O_i at the Σ5 (210)[001] STGB in fcc Cu, coverage of 1 O per 0.14 nm² of grain boundary, strained in tension perpendicular to the boundary at 0 K without Poisson contraction, 30-site bicrystal supercell with a smallest lateral dimension of 3.6 Å and boundaries separated by 12 Å | r2SCAN (remark: not checked against measurements; less sure, as a step didn't converge; the boundary with O gave way in part first, so it may depend much on the loading steps) | theoretical tensile strength change compared with the solute-free boundary: -21.3 %